β-Si3N4(0001) with 6.0 OH and 6.0 NH per nm², N atom (in C12H33N4Zr; bonded to 2 C and Zr; one of 3 alike) of reacted Zr(NEtMe)4 (turned into C12H33N4Zr (with H from the slab, on O)), coverage 0.67 per nm² by r2SCAN on r2SCAN+rVV10 geometries (remark: the surface is metastable, as it has a lower form; other products may be lower) → atoms-in-molecules (AIM) charge on N in the ground state -1.29 e, Q_Bader of N (final state, incl. core-hole charge) -1.20 e, increase in the adsorbate's Bader electron population with the core hole (an overestimate of the charge transfer) 0.08, difference between the highest and lowest initial-state N 1s shifts of like atoms 0.33 eV
wurtzite AlN (P63mc, No. 186), complex formed by a hafnium-for-aluminum substitution and a hafnium-for-aluminum substitution, charge -2, atom: N with 2 Al at 1.76 to 1.83 Å and 2 Hf at 2.10 Å, 2.1 Å from the defect by r2SCAN meta-GGA → QTAIM atomic charge of N in the ground state -2.14 e, change in N Bader charge relative to the perfect crystal 0.26 e
wurtzite GaN (P63mc, No. 186), complex formed by a zinc-for-gallium substitution and a tin-for-gallium substitution, charge 0 by r2SCAN meta-GGA → Bader partial charge q on one nitrogen atom lying 1.2 Å from the defect center -1.58 e, Bader partial charge q on one nitrogen atom lying 2.2 Å from the defect center -1.59 e, mean Bader charge per atom for 2 N atoms lying 2.5 Å from the defect center -1.60 e, mean Bader charge per atom for 2 N atoms lying 3.2 Å from the defect center -1.60 e, Bader partial charge q on one nitrogen atom lying 3.4 Å from the defect center -1.60 e, mean Bader charge per atom for 2 Ga atoms lying 3.5 Å from the defect center 1.62 e
clean TiN(100), surface N atom (bonded to 5 Ti, and to Zr of the adsorbate; 0.1 Å above the adsorbate-free surface's top heavy atom) beside the adsorbed product of the step ZrCp(NMe2)3 → Zr(C5H5)(NMe2)2* + NMe2*, coverage 0.86 per nm² by r2SCAN on r2SCAN+rVV10 geometries (remark: the program warned about the relaxation's electronic state; the product may have lower forms) → atoms-in-molecules (AIM) charge on N in the ground state -1.92 e, Q_Bader of N (final state, incl. core-hole charge) -1.59 e
bare C54-TiSi2(001), N atom (bonded to 2 C and Sn; one of 2 alike) of intact adsorbed Sn(NMe2)4, coverage 0.64 per nm² by r2SCAN on r2SCAN+rVV10 geometries (remark: the thin slab distorts; the surface is metastable, as it has a lower form; partly dissociated, with a bond stretched by over 18%; at best metastable, as a reacted form is lower) → atoms-in-molecules (AIM) charge on N in the ground state -1.29 e, Q_Bader of N (final state, incl. core-hole charge) -1.19 e, increase in the adsorbate's Bader electron population with the core hole (an overestimate of the charge transfer) 0.63
bare Pt(111) slab, N atom (in C6H18HfN3; bonded to 2 C and Hf, and to Pt of the surface) of the adsorbed product of the step Hf(NMe2)4 → Hf(NMe2)3* + NMe2*, coverage 0.94 per nm² by r2SCAN on r2SCAN+rVV10 geometries (remark: the program warned about the relaxation's electronic state; the product may have lower forms) → atoms-in-molecules (AIM) charge on N in the ground state -1.14 e, Q_Bader of N (final state, incl. core-hole charge) -1.16 e, increase in the adsorbate's Bader electron population with the core hole (an overestimate of the charge transfer) 0.68
OH-terminated α-cristobalite SiO2(101) bearing 4.9 single Si–OH groups per square nanometer, N atom (in C6H17HfN2S; bonded to 2 C and Hf; one of 2 alike) of the adsorbed product of the step O-Hf(NEtMe)3* + H2S → O-Hf(NEtMe)2(SH)* + HNEtMe (earlier: Hf(NEtMe)4 binds at O-H and loses NEtMe as HNEtMe), coverage 0.61 per nm² by r2SCAN on r2SCAN+rVV10 geometries (remark: the product may have lower forms) → atoms-in-molecules (AIM) charge on N in the ground state -1.27 e, Q_Bader of N (final state, incl. core-hole charge) -1.19 e, increase in the adsorbate's Bader electron population with the core hole (an overestimate of the charge transfer) 0.12
bare Ge(100) p(2×2) surface with tilted dimers, N atom (bonded to N and C, and to Ge of the surface) of intact adsorbed benzotriazole, coverage 0.78 per nm² by r2SCAN on r2SCAN+rVV10 geometries (remark: less sure, as electrons probably drifted into a level that the hole pulls down) → Q_Bader of N (final state, incl. core-hole charge) -0.85 e, increase in the adsorbate's Bader electron population with the core hole (an overestimate of the charge transfer) 0.35
Ru(0001) with a quarter monolayer of atomic oxygen adsorbed at hcp hollows in a (2×2) arrangement, N atom (in C4H11NSi; bonded to 2 C and Si, and to Ru of the surface) of reacted SiH3(NEt2) (split into C4H11NSi (on O and Ru) and 2 × H (on Ru)), coverage 0.99 per nm² by r2SCAN on r2SCAN+rVV10 geometries (remark: other products may be lower) → atoms-in-molecules (AIM) charge on N in the ground state -1.40 e, Q_Bader of N (final state, incl. core-hole charge) -1.28 e, increase in the adsorbate's Bader electron population with the core hole (an overestimate of the charge transfer) 0.63
hydroxylated monoclinic ZrO2(-111), with 4.5 bridging OH per nm², N atom (bonded to 2 N, and to Zr of the surface) of intact adsorbed benzotriazole, coverage 0.75 per nm² by r2SCAN on r2SCAN+rVV10 geometries (remark: at best metastable, as a reacted form is lower; a bond of the surface opens) → atoms-in-molecules (AIM) charge on N in the ground state -0.22 e, Q_Bader of N (final state, incl. core-hole charge) -0.46 e, increase in the adsorbate's Bader electron population with the core hole (an overestimate of the charge transfer) 0.13
hydroxylated α-Al2O3(0001) surface with 15.3 bridging OH groups per nm², N atom (in C9H24N3Zr; bonded to 2 C and Zr; accepting an H bond from O; one of 3 alike) of the adsorbed product of the step O-H* + Zr(NEtMe)4 → O-Zr(NEtMe)3* + HNEtMe, coverage 0.73 per nm² by r2SCAN on r2SCAN+rVV10 geometries (remark: the product may have lower forms) → atoms-in-molecules (AIM) charge on N in the ground state -1.30 e, Q_Bader of N (final state, incl. core-hole charge) -1.21 e, increase in the adsorbate's Bader electron population with the core hole (an overestimate of the charge transfer) 0.15
(110) surface of tungsten with a 2×1 superstructure of oxygen in threefold hollows at half-monolayer coverage, N atom (in C6H18HfN3; bonded to 2 C and Hf, and to W of the surface) of the adsorbed product of the step Hf(NMe2)4 → Hf(NMe2)3* + NMe2*, coverage 0.88 per nm² by r2SCAN on r2SCAN+rVV10 geometries (remark: the product may have lower forms) → atoms-in-molecules (AIM) charge on N in the ground state -1.28 e, Q_Bader of N (final state, incl. core-hole charge) -1.20 e, increase in the adsorbate's Bader electron population with the core hole (an overestimate of the charge transfer) 0.51
BN (F-43m), Si on B's site next to a vacancy of B, charge -2, atom: N with 2 B at 1.46 Å and 1 Si at 1.61 Å, 1.6 Å from the defect by r2SCAN meta-GGA → QTAIM atomic charge of N in the ground state -2.24 e, change in N Bader charge relative to the perfect crystal -0.05 e
4H-SiC (P63mc, No. 186), complex formed by a nitrogen-for-carbon substitution and a gallium-for-silicon substitution, 4H polytype, charge 0, on the Si site with 4 C at 1.89 to 1.90 Å and the C site with 4 Si at 1.88 to 1.90 Å, atom: N with 3 Si at 1.85 Å and 1 Ga at 2.09 Å, part of the defect by r2SCAN meta-GGA → QTAIM atomic charge of N in the ground state -2.22 e
excess nitrogen atom in a-Ta4N, in one cell, at the highest saddle of the easiest endless path, with nearby atoms Ta 1.98, Ta 1.99, Ta 2.04, Ta 2.08 Å away by r2SCAN meta-GGA (remark: a learned potential made the glass) → Bader atomic charge q(N) -1.60 e, approximate partial atomic volume of nitrogen 8.8 Å^3, largest displacement magnitude among host atoms (on Ta) 0.41 Å
bare Al(111) slab, N atom (bonded to 2 C and Zr) of intact adsorbed ZrCp(NMe2)3, coverage 0.91 per nm² by r2SCAN on r2SCAN+rVV10 geometries (remark: partly dissociated, with a bond stretched by over 18%; the hole is probably overscreened in this small cell; a charge-transfer final state, so the main line may lie higher) → Q_Bader of N (final state, incl. core-hole charge) -1.18 e, increase in the adsorbate's Bader electron population with the core hole (an overestimate of the charge transfer) 0.78